Calculated properties

Within a learned potential, on slabs that it relaxed and DFT didn't, As2Te3O11 in P-1 is found to have a mean surface energy of the equilibrium shape, from slabs that a learned potential relaxed and DFT didn't of 0.33 J/m², a share of the equilibrium shape on its main form of face, from slabs that a learned potential relaxed and DFT didn't of 56 %, a flatness of the equilibrium shape, from slabs that a learned potential relaxed and DFT didn't of 3.1, an elongation of the equilibrium shape, from slabs that a learned potential relaxed and DFT didn't of 1.4 and a sphericity of the equilibrium shape, from slabs that a learned potential relaxed and DFT didn't of 0.68. Ca<sub>4</sub>Bi<sub>2</sub>O<sub>9</sub> in P-3c1 was studied in r2SCAN+rVV10, where its bulk modulus equals 114 GPa. Within r2SCAN, Ag<sub>8</sub>Cu<sub>8</sub>Hg<sub>8</sub>FeGe<sub>7</sub>S<sub>32</sub> in I-4 is found to have a largest atomic moment of 3.44 μB, a magnetisation of 0.03 T, a size of the spin polarisation at Fermi level of 95 % and a lead of parallel spins over the best other order of 16 meV per magnetic atom. Cs<sub>3</sub>Bi<sub>7</sub>Se<sub>12</sub> in Cm was studied in HSE06, where its computed least direct gap equals 1.14 eV. BaPt(AsO4)2 in C2/m was studied in r2SCAN (remark: or more), where its electron mass in the heaviest direction equals 50 mₑ and its hole mass in the heaviest direction equals 50 mₑ. Within HSE06, CdGaSbTe in I2<sub>1</sub>2<sub>1</sub>2<sub>1</sub> is found to have a computed band gap of 1.1 eV. MgZn<sub>4</sub>S<sub>5</sub> in P3m1 was studied in r2SCAN, where its bulk modulus equals 74 GPa. HfZr<sub>3</sub>N<sub>2</sub> in P-3m1 was studied in r2SCAN, where its surface energy of the lowest termination of the easiest face at the N-rich limit equals 1.62 J/m² and its work function of the lowest termination of the easiest face at the N-rich limit equals 3.47 eV. The (010) surface of PrSc11Al12N24 in Pm was studied in r2SCAN, where its surface energy equals 1.6 J/m². YSb<sub>3</sub>Se<sub>6</sub> in P2<sub>1</sub>/m was studied in r2SCAN+rVV10, where its volume equals 27 Å³ per atom. Within r2SCAN, Zr<sub>4</sub>O in Pm-3m is found to have a volume of 19 Å³ per atom. Within r2SCAN, Na2CdGe2Se6 in Cc is found to have an energy of formation of -0.7 eV per atom. A neutral Se vacancy in Bi2SnSe4 in R-3m (Se-rich) was studied in r2SCAN, where its defect formation energy equals 1.8 eV. RbAs in P212121 was studied in r2SCAN (remark: another defect is cheaper), where its energy of the cheapest swap of two unlike atoms equals 2.20 eV. TaRh in P4/mmm was studied in r2SCAN, where its energy of formation equals -0.5 eV per atom. YCoSn in Pnma was studied in r2SCAN+rVV10, where its surface energy of the lowest termination of the easiest face equals 1.09 J/m². Within HSE06, AgBSe<sub>2</sub> in I-42d is found to have a computed least direct gap of 2.65 eV, a computed band gap with spin-orbit coupling of 2.60 eV, a density of 6.02 g/cm³ and an energy above competing phases of 49 meV/atom. GeSi<sub>7</sub> in P-43m was studied in HSE06, where its energy of formation equals 0.0 eV per atom. Within r2SCAN, the (010) surface of Sc<sub>3</sub>Ge<sub>7</sub> in Cmmm (remark: on the Sc side of (010), N next to Sc, H to Ge and Sc) is found to have a barrier to splitting adsorbed NH3 in r2SCAN of 1.24 eV, a barrier to splitting gaseous NH3 in r2SCAN of 0.27 eV and a transition-state energy for splitting NH3 in r2SCAN of 0.273 eV. In experiments on Cu2SiS3 (Cc), the density is 3.63 g/cm³ (low-temperature). Within r2SCAN, monoclinic Cu2SiS3 in Cc is found to have a density of 3.99 g/cm³, an energy above competing phases of 6 meV/atom and a cohesive energy of 4.10 eV/atom. Within r2SCAN+rVV10, L12 ScAl<sub>3</sub> is found to have a net moment of 0.0 μB per atom. Within r2SCAN+rVV10, the (001) surface of Cu<sub>2</sub>CdGeTe<sub>3</sub>S in Cm (remark: may be polar) is found to have a surface energy of 0.8 J/m². Zn<sub>2</sub>SeS in P-4m2 was studied in DD-RSH-CAM with spin-orbit coupling, where its computed band gap equals 3.3 eV. Within the study of a defect (r2SCAN, against HSE06's band edges), Sb on Se's site in Cu2MgSiSe3S in Cm is found to have a defect's formation energy in mid-gap, under the growth that favours it of 1.57 eV.